## MgIn$_2$VF$_6$ (Fm$\bar{3}$m)
HSE results
magnitude of the largest V magnetic moment within atomic spheres: 2.30 μB

## CsSrVO4 (P21/m)
r²SCAN results
E(VB) − E(VB−1): 0.00 eV